Simulation summary

rev-vdW-DF2 predicts that ScHf<sub>3</sub>Ta<sub>2</sub> (P-62m) has an electronic DOS in a window of about ±0.2 eV centered on the Fermi energy of 1.218 states/eV per atom.
HSE06 predicts that rock-salt InN (Fm-3m) (-1.6% biaxial strain in the (110) plane) has a calculated energy gap of 1.18 eV. As measured, unstrained InN (phase not stated) has a band gap of 0.7 eV (typical value).
LDA gives chalcopyrite AgGaS<sub>2</sub> (I-42d) (+1.5% strain applied along the [001] axis) a strain-induced change in total energy of 0.553 meV/atom and a σ (uniaxial, tension positive) of 0.635 GPa.
HISS+SOC gives AuAg2Sn (I-4m2) an electronic DOS in a window of about ±0.2 eV centered on the Fermi energy of 0.181 states/eV per atom and an average electron speed at the Fermi level of 12.49 10⁵ m/s.
PBEsol+D3(BJ) predicts that CaCdSe<sub>2</sub> (R-3m) has a CBM effective mass of 0.14 m₀.
PBEsol predicts that kesterite Cu<sub>2</sub>ZnSnSe<sub>4</sub> (-1% strain applied along the [001] axis) has a strain-induced change in total energy of 0.302 meV/atom and a σ (uniaxial, tension positive) of -0.430 GPa.
PET-MAD-S 1.6 (machine-learned potential) predicts that ScHf4Cu (P4/mmm) has a lowest q = 0 optical phonon frequency ν<sub>opt</sub> (minus sign if imaginary) of 51.85 1/cm.
HSE06 predicts that B<sub>2</sub>NP (P-4m2) (under 4 GPa pressure) has a lowest q = 0 optical phonon frequency ν<sub>opt</sub> (minus sign if imaginary) of 433.4 1/cm.
PBEsol gives L1₁-ordered PtCu a formation energy from the elements of -0.15 eV per atom.
PET-OMAD-S (machine-learned potential) predicts that WV2TaC4 (Pmm2) has a G<sub>VRH</sub> of 168.4 GPa, a Hill-averaged Young's modulus of 426.0 GPa, a Poisson's ratio (Hill) of 0.265, a longitudinal sound velocity v<sub>l</sub> (polycrystalline) of 6.934 km/s, a transverse acoustic velocity v<sub>T</sub> in polycrystalline form of 3.920 km/s and a Debye characteristic temperature from elastic data of 607.6 K.
PBEsol predicts that rutile SnO<sub>2</sub> (P4<sub>2</sub>/mnm) (-2.4% biaxial strain parallel to (100)) has a calculated E<sub>g</sub>^dir of 1.222 eV. As measured, SnO2 (P42/mnm) has a band gap of 3.6 eV (n-type).
PBEsol gives ZrTiPd (I4mm) a formation energy from the elements of -0.46 eV per atom.
PET-OMat-S (machine-learned potential) predicts that Ti2Au (I4/mmm) has a bulk modulus B of 128 GPa.
LDA gives Mg<sub>6</sub>Hf<sub>2</sub>ZrIn<sub>3</sub> (C2/m) (under 2 GPa pressure) an electronic DOS in a window of about ±0.4 eV centered on the Fermi energy of 0.451 states/eV per atom.
r2SCAN+D3(BJ)-ATM predicts that K<sub>2</sub>PtS<sub>2</sub> (Cmc2<sub>1</sub>) has a lowest q = 0 optical phonon frequency ν<sub>opt</sub> (minus sign if imaginary) of 22.24 1/cm, a mean electronic dielectric constant ε<sub>∞</sub> of 4.885 and a n<sub>∞</sub> (orientational average) of 2.210.
LAK predicts that GaAl<sub>4</sub>As<sub>4</sub>Sb (I-4m2) has an average volume per atom of 25.0 Å^3/atom.
B1WC gives In<sub>2</sub>Al<sub>4</sub>P<sub>3</sub>Sb<sub>3</sub> (P3m1) (-1% biaxial strain parallel to (11-20)) a calculated E<sub>g</sub>^dir of 0.385 eV.
optB88-vdW gives HfTa3Pd2Si4 (Cm) (remark: doubtful: it includes the strain energy of another functional's geometry) a formation energy from the elements of -0.53 eV per atom.
vdW-DF-C09 predicts that Nb2SSe3 (P3m1) (remark: doubtful: it includes the strain energy of another functional's geometry) has a formation energy from the elements of -1.00 eV per atom.
mBJ predicts that MgTlSbCl<sub>6</sub> (P312) has a CBM effective mass of 1.64 m₀.
HSE06 gives RhIn2 (Cmc21) (+3% uniaxial strain along [001]) an average volume per atom of 22.1 Å^3/atom.
LDA predicts that Rb<sub>3</sub>AuI<sub>2</sub> (I4/mmm) has a lowest q = 0 optical phonon frequency ν<sub>opt</sub> (minus sign if imaginary) of 15.97 1/cm, a mean electronic dielectric constant ε<sub>∞</sub> of 3.349, a n<sub>∞</sub> (orientational average) of 1.830 and a birefringence n<sub>∥</sub> − n<sub>⊥</sub> relative to the optic axis of -0.005.
r2SCAN+D3(BJ) predicts that Nb2O5 (C2/m) (+3% uniaxial strain along [001]) has a calculated energy gap of 3.00 eV. In the lab, unstrained Nb2O5 (amorphous) shows a band gap of 3.4 eV.
r2SCAN gives ScLu<sub>2</sub>TaO<sub>7</sub> (Cmcm) a calculated energy gap of 3.42 eV.
r2SCAN predicts that TlTaF<sub>6</sub> (R-3) has a formation energy from the elements of -3.18 eV per atom.
OFR2 gives LiYS<sub>2</sub> (I4<sub>1</sub>/amd) an average volume per atom of 19.9 Å^3/atom.
MS-PBEl predicts that Fe<sub>2</sub>Al<sub>3</sub> (P-3m1) (remark: not the ground state) has an electronic DOS in a window of about ±0.2 eV centered on the Fermi energy of 0.546 states/eV per atom, a spin polarisation of the electronic states near the Fermi level of -53.41 % and a maximum local spin moment of 2.086 μ_B.
MACE-MPA-0 (machine-learned potential) gives ZrCoNiZn (F-43m) a formation energy from the elements of -0.31 eV per atom.
LDA gives La3In2Al (P-3m1) an electronic DOS in a window of about ±0.2 eV centered on the Fermi energy of 0.529 states/eV per atom.
r2SCAN+rVV10+SOC gives ZrPtS<sub>3</sub>Te (P3m1) (+0.5% biaxial strain parallel to (0001)) an average volume per atom of 23.1 Å^3/atom.
r2SCAN predicts that MgZnO<sub>2</sub> (R3m) (under 10 GPa pressure) has an isotropic average of the lattice thermal conductivity tensor at 300 K of 48.42 W/(m K), a κ<sub>L</sub> perpendicular to c at 300 K of 54.31 W/(m K) and a lattice thermal conductivity κ<sub>L</sub> along c at 300 K of 36.65 W/(m K).
r2SCAN+D3(BJ)-ATM predicts that SrCa<sub>2</sub>As<sub>2</sub> (P-3m1) (+2.4% biaxial strain parallel to (0001)) (remark: without LO-TO splitting) has a top zone-centre optical mode of 209 1/cm.